{"compound": "Y₂SiAlC", "space_group": "P4/mmm, #123", "method": "PET-OMat-S (machine-learned potential)", "wavenumber of the lowest-lying optical phonon at the Brillouin zone centre (negative if imaginary) [1/cm]": 76.78}
{"compound": "potassium hydrosulfide (KHS)", "space_group": "P2₁/m, #11", "method": "HSE12", "V/N [A^3/atom]": 23.6}